First-principles data

formula  space group  case  theory  result
CoSi2  -  B step (close-packed, with a triangular microfacet) on the (111) surface, fluorite structure, unreconstructed, terrace ending in a whole Si-Co-Si layer, one layer high, from the vicinal (110) surface with terraces 4.3 Å wide, third lowest-energy edge termination in PBEsol at midway chemical potentials, whose least coordinated atom is Co with 4 neighbours, with 1 fewer Si atom per period than the crystal and its terraces would have, for the Si atom with 5 neighbours within 2.76 Å  DFT (PBEsol)  outward displacement from the bulk site (normal to the vicinal surface) -0.21 Å; mean change in its bond lengths from the bulk -3.6 %
AlRu  Pm-3m  ledge along [001] on the (110)-oriented surface, unreconstructed single-layer step, vicinal (320) surface, terrace width 10.5 Å, most stable edge termination in PBEsol at mid-range chemical potentials, lowest-coordinated atom 8-fold Al, excess of 0.5 Al atoms per period relative to bulk plus terraces, for the 10-fold coordinated Al atom (cutoff 3.09 Å)  DFT (PBEsol)  outward displacement from the bulk site (normal to the vicinal surface) -0.04 Å; mean change in its bond lengths from the bulk -0.6 %
TiN  Fm-3m  square-microfaceted, densely packed step (type A) on the (111) surface, terminated by N atoms,, stepped (112) surface, terraces 6.9 Å across, non-reconstructed one-layer step, edge termination of second-lowest PBEsol formation energy with chemical potentials halfway between their limits, most undercoordinated atom Ti (3 neighbors), depleted in N by 1.3 atoms per repeat length relative to bulk and terraces, values for the N with 3 neighbors inside a 2.53 Å radius  DFT (PBEsol)  outward displacement from the bulk site (normal to the vicinal surface) -0.17 Å; mean change in its bond lengths from the bulk -9.0 %
Cu  Fm-3m  close-packed ledge of type A, with a fourfold microfacet, on (111)-oriented surfaces, stepped (335) face without reconstruction, monolayer steps, 8.0 Å terrace width, 10-coordinate Cu atom counting bonds up to 3.03 Å  DFT (PBEsol)  outward displacement from the bulk site (normal to the vicinal surface) 0.06 Å; mean change in its bond lengths from the bulk 0.1 %; centre of its occupied d states (relative to the Fermi level) -2.67 eV
AlNi  Pm-3m  step (edge ∥ [011]) on the (100) surface (Al termination), unreconstructed, one layer high, from the vicinal (3 -1 1) surface with terraces 6.1 Å wide, second lowest-energy edge termination in PBEsol at midway chemical potentials, whose least coordinated atom is Al with 6 neighbours, stoichiometric, for the Ni atom with 10 neighbours within 2.98 Å  DFT (PBEsol)  outward displacement from the bulk site (normal to the vicinal surface) -0.01 Å; mean change in its bond lengths from the bulk -1.5 %; centre of its occupied d states (relative to the Fermi level) -2.51 eV
Al  Fm-3m  ledge along [010] on the (100)-oriented surface, vicinal (501), 10.0 Å terraces, step height 1 ML, no reconstruction, avg. over Al sites with CN = 8 for r_cut = 3.41 Å  DFT (PBEsol)  outward displacement from the bulk site (normal to the vicinal surface) 0.02 Å; mean change in its bond lengths from the bulk 0.1 %
Ru  P6_3/mmc  open [1-100] step on the (0001) surface, vicinal (11-28), 5.4 Å terraces, step height 1 ML, no reconstruction, avg. of 2 alternating steps, avg. over Ru sites with CN = 6 for r_cut = 3.15 Å  DFT (PBEsol)  outward displacement from the bulk site (normal to the vicinal surface) -0.18 Å; mean change in its bond lengths from the bulk -3.1 %; centre of its occupied d states (relative to the Fermi level) -2.45 eV
WSi2  -  ledge along [1-10] on the (110)-oriented surface, C11b structure, unreconstructed, one layer high, from the vicinal (1 1 -1) surface with terraces 7.8 Å wide, third lowest-energy edge termination in PBEsol at midway chemical potentials, whose least coordinated atom is W with 5 neighbours, with 1 fewer Si atom per period than the crystal and its terraces would have, for the Si atom with 7 neighbours within 3.13 Å  DFT (PBEsol)  outward displacement from the bulk site (normal to the vicinal surface) 0.01 Å; mean change in its bond lengths from the bulk 0.0 %
Ir  Fm-3m  step along [010] on the (100) surface, unreconstructed, one layer high, from the vicinal (401) surface with terraces 7.7 Å wide, for the Ir atom with 9 neighbours within 3.25 Å  DFT (PBEsol)  outward displacement from the bulk site (normal to the vicinal surface) -0.03 Å; mean change in its bond lengths from the bulk -0.9 %; centre of its occupied d states (relative to the Fermi level) -3.22 eV
Mo  Im-3m  [01-1] step (for a miscut toward (111)) on the (211) surface, stepped (533) face without reconstruction, monolayer steps, 14.4 Å terrace width, 13-coordinate Mo atom counting bonds up to 3.25 Å  DFT (PBEsol)  outward displacement from the bulk site (normal to the vicinal surface) 0.10 Å; mean change in its bond lengths from the bulk -0.8 %; centre of its occupied d states (relative to the Fermi level) -2.66 eV